Crystal	Symmetry	Case	Method	Remark	Result
bare a-Al₂O₃	-	surface Al atom (bonded to 5 O, and to N of the adsorbate; 0.9 Å below the adsorbate-free surface's top heavy atom) beside reacted SiMe3(NMe2) (split into C4H12NSi (on Al and O) and CH3 (on Al)), adsorbed at an areal density of 0.90/nm²	HSE06 ΔSCF on r²SCAN+rVV10 geometries	its lab check passed, but had no case like this; one small patch, and a learned potential made the glass; other products may be lower	core-level Al 2p3/2 binding-energy shift (relative to the substrate's own line) 0.22 eV
polar orthorhombic (Pca21) ZrO2 with Y on 12.5% of the cation sites and compensating vacancies on 3.12% of the O sites	-	(001) film at 0% biaxial strain, one quasi-random Zr28Y4O62 cell	HSE06 on r²SCAN+rVV10 geometries	not checked against measurements; a more distorted form of the stress-free polar phase is lower	theoretical band gap (counting any defect levels) 4.96 eV
bare rutile-phase TiO₂(110) slab	-	ligand transfer O* + SiF4 → O-SiF3* + F*, which hands F to a top Ti atom (originally bonded to 5 O), 1.15 nm² slab cell	ωB97M-V//r²SCAN+rVV10	not checked against measurements; sensitive to the slab's thickness	adsorption energy before reaction (negative if bound) -0.69 eV; reaction energy (from the separated reactants to the product) -1.69 eV
diamond cubic Si	-	Zn–Cr complex (Zn_{Si}–Crᵢ), charge +1, spin 3/2, about C3v symmetry, nucleus: Si with 4 Si at 2.34 to 2.40 Å and 1 Cr at 2.57 Å, 2.57 Å from the atom with the most spin, mean of 3 alike	HSE06	may be spin-contaminated; the isotropic part lacks core polarization	principal ²⁹Si hyperfine value (smallest in size) 3.98 MHz; principal ²⁹Si hyperfine value (middle in size) 5.37 MHz; principal ²⁹Si hyperfine value (largest in size) 8.61 MHz
hydroxylated monoclinic ZrO₂(1̄11) surface (4.5 bridging OH/nm²)	-	I atom (bonded to Hf, and to Zr of the surface; accepting an H bond from O; one of 2 alike) of intact adsorbed HfI4, adsorbed at an areal density of 0.75/nm²	r²SCAN+rVV10	a bond of the surface opens	bond length I-Hf 2.81 Å; bond length I-Zr (to the surface) 3.36 Å; hydrogen-bond length from H to its acceptor (accepted from O) 2.74 Å; height above the adsorbate-free surface's top heavy atom 1.6 Å
(101) face of alpha-cristobalite SiO₂ carrying 4.9 hydroxyls per square nanometre as single silanols	-	surface O atom (bonded to Si, and to Hf of the adsorbate; 0.3 Å below the adsorbate-free surface's top heavy atom) beside the adsorbed product of the step O-Hf(NEt2)3* + H2S → O-Hf(NEt2)2(SH)* + HNEt2 (earlier: Hf(NEt2)4 binds at O-H and loses NEt2 as HNEt2), adsorbed at an areal density of 0.61/nm²	PBEsol ΔSCF on r²SCAN+rVV10 geometries	its lab check passed, but had no case like this; the product may have lower forms	core-level O 1s binding energy (from the vacuum level of the adsorbate-free surface, calibrated to one measured line) 536.40 eV; core-level O 1s binding-energy shift (relative to the substrate's own line) -1.54 eV
hexagonal La2O3	P-3m1	Al on La's site next to F on O's site, charge 0, spin 1/2, on the O site with 6 La at a mean 2.73 Å, about C1 symmetry, nucleus: La with 7 O at 2.33 to 2.74 Å, 6.68 Å from the atom with the most spin	DD-PBE0 on HSE06 geometries	the cell is far too small for this state; the isotropic part lacks core polarization	isotropic ¹³⁹La hyperfine coupling a 20.9 MHz; axial ¹³⁹La hyperfine coupling b (A∥ = a + 2b) -0.36 MHz
HfZrO4	Pc	Sc on Hf's site next to interstitial H, polar orthorhombic phase, Hf and Zr in alternate (001) planes, charge +1, spin 1/2, about C1 symmetry, nucleus: Sc with 7 O at 2.05 to 2.32 Å and 1 H at 2.28 Å, part of the defect, 2.15 Å from the atom with the most spin	r²SCAN on HSE06 geometries	not checked against measurements	quadrupole coupling eQVzz/h of ⁴⁵Sc -16.5 MHz
gaseous CH2SiH3	-	name: silylmethyl radical	G0W0@ωB97X-D3(BJ)//ωB97X-D3(BJ)	not checked against measurements	binding energy of occupied level 1 (counted from the highest, with levels of like energy grouped) 9.6 eV; binding energy of occupied level 2 (counted from the highest, with levels of like energy grouped) 12.5 eV; binding energy of occupied level 3 (counted from the highest, with levels of like energy grouped) 12.5 eV; binding energy of occupied level 4 (counted from the highest, with levels of like energy grouped) 12.9 eV; binding energy of occupied level 5 (counted from the highest, with levels of like energy grouped) 15.0 eV; binding energy of occupied level 6 (counted from the highest, with levels of like energy grouped) 15.4 eV
cubic diamond (C)	-	native C interstitial (Cᵢ), total magnetic moment 1 μB for q = -1 and 0 μB for q = -2, metastable configuration at q = -2	HSE06	one charge would lose its carrier to a band	mass-weighted displacement ΔQ between the charge states (-1/-2) 0.44 amu^½ Å; largest displacement of an atom between the charge states (-1/-2) 0.04 Å
bixbyite In₂O₃	-	Sn–vacancy complex (SnIn–VO), In sublattice position coordinated by 6 O atoms, mean separation 2.19 Å, total spin magnetization 1 μB (charge state +2), 0 μB (charge state +1)	HISS	one charge is never the lowest (negative U); the pair isn't bound at some charges; the host also self-traps holes; from an extrapolated curve; such barriers missed their lab check, and real ones can be far lower	Marcus capture barrier (hole capture at charge +1) 0.81 eV
reaction CoCp(CO)2* → CoCp(CO)* + CO* on Co/Si-terminated CoSi(100) precovered with 6.4 Cl per nm²	-	slab cell with a surface area of 1.56 nm²	harmonic transition-state theory on RPBE//rev-vdW-DF2	the barrier may be too high, as the path starts above the reactants' lowest state; any barrier to entering the layer is left out; may be too fast, as any rise to the separated fragments isn't counted	log10 of the reaction probability per collision from the gas (300 °C, if the layer doesn't block it) -25.8
amorphous In-Ga-Zn oxide (In:Ga:Zn = 10:1:1)	-	In atom (bonded to 5 O; 3.12 Å from the defect) at interstitial H (charge -1; as H on metal; nearest metals Ga at 1.6 Å, In at 2.9 Å, In at 3.1 Å, Zn at 3.2 Å and In at 3.3 Å)	HSE06 on r²SCAN geometries	such values missed their lab check, which had only other elements; a learned potential made the glass; the structure isn't a minimum in HSE06; usually not the lowest form at this charge; the sign means little, as η is near 1	quadrupole coupling C_Q of ¹¹⁵In -87 MHz
antipolar orthorhombic (Pbca) ZrO2 with S on 6.25% of the anion sites	-	Zr₃₂O₆₀S₄ cell at its equilibrium lattice parameters	PBEsol	not checked against measurements	theoretical band gap (counting any defect levels) 2.30 eV
AlN(0001), with NH2 on three in four of the top Al atoms and NH3 on the rest	-	C atom (in CO2; bonded to 2 O, and to N of the surface) of reacted CO2 (turned into CH2NO2 (with NH2 from the slab, on Al)), coverage 1.00 per nm²	r²SCAN ΔSCF on r²SCAN+rVV10 geometries	its lab check passed, but had no case like this; the slab has an unscreened polarization field; the slab's own field lowers the top's lines by roughly 0.55 eV against the substrate's; other products may be lower; less sure, as electrons probably drifted into a level that the hole pulls down	core-level C 1s binding energy (from the vacuum level of the adsorbate-free surface, calibrated to one measured line) 293.46 eV
ZrBr₃ on aluminum-terminated D0₂₃-structured ZrAl₃(110)	-	-	r²SCAN+rVV10//rev-vdW-DF2	the same calculation in rev-vdW-DF2 missed its lab check	adsorption energy (negative if bound) -3.05 eV; formation energy (against Zr(s), HBr(g) and H2(g)) -6.17 eV
TaSi₂	P6₂22	one H atom captured by the Ta monovacancy, hydrogen with 2 Si and 1 Ta in its coordination shell	r2SCAN	-	Bader charge of H -0.54 e; Bader volume of H 5.2 Å³
CH₃CH(CH₃)N* → CH₃C(CH₃)N* + H*, Al/Cu-terminated η2-CuAl(001), axes b < c < a	-	-	r²SCAN+rVV10//rev-vdW-DF2	not checked against measurements	reaction energy (each species adsorbed separately) -0.03 eV
a single Ir adatom on Au(111) under 3% of biaxial tension	-	-	transition-state theory on RPBE with r²SCAN+rVV10's prefactor	not checked against measurements; the adatom is metastable, as it's lower once it enters or rearranges the surface; functionals disagree on its spin	rate per path of hopping in the easiest direction (25 °C) 6.9e+09 s⁻¹; rate per path of hopping in the easiest direction (100 °C) 2.3e+10 s⁻¹; rate per path of hopping in the easiest direction (250 °C) 9.4e+10 s⁻¹
bare Al(111)	-	ordered monolayer of the thiol C4H10S (R-SH → RS* + ½ H2, R = butyl), 4.84 molecules per nm², 1 per cell	optB88-vdW on rev-vdW-DF2 geometries	not checked against measurements; a thicker slab binds a little more weakly	reaction energy per molecule (from the uncoated surface and the gas, negative if favourable) -1.57 eV
Ta(CH₃)₃Cl₂ + HBr → Ta(CH₃)₃BrCl + HCl (gas-phase protonolysis)	-	-	ωB97M-V//ωB97X-D3(BJ)	this method missed its lab check on activation energies	activation enthalpy at 298 K (from separated reactants, singlet path) 49.7 kJ/mol
β-Ga₂O₃	-	C–Sn complex (CO–SnGa), charge -1, on the O site with 4 Ga at 1.87 to 2.07 Å and the Ga site with 6 O at 1.94 to 2.07 Å, atom: Ga with 1 C at 1.93 Å and 5 O at 1.93 to 2.43 Å, 1.9 Å from the defect	r2SCAN	-	Bader charge of Ga (ground state) 1.77 e; change in the Bader charge of Ga (from the perfect crystal) -0.23 e
m-ZrO₂ (space group P21/c) with substitutional Al at 3.12% of cation sites and H at 1.56% of anion sites	-	zero stress, one Zr₃₁AlO₆₃H special quasirandom structure (SQS)	r2SCAN	not checked against measurements	shortest edge of the pseudocubic cell 5.152 Å; middle edge of the pseudocubic cell 5.203 Å; longest edge of the pseudocubic cell 5.343 Å
SiBr₃I adsorbed on the (131) surface of C54-phase TiSi₂ with mixed Si/Ti termination (lattice parameters a < b < c)	-	-	r²SCAN+rVV10//rev-vdW-DF2	the same calculation in rev-vdW-DF2 missed its lab check on binding energies; an adsorbate has partly split; some starts fell apart, so it may be short-lived	harmonic free energy of adsorption at 10 Pa (200 °C) -1.10 eV; harmonic free energy of adsorption at 10 Pa (300 °C) -0.84 eV; harmonic free energy of adsorption at 10 Pa (400 °C) -0.59 eV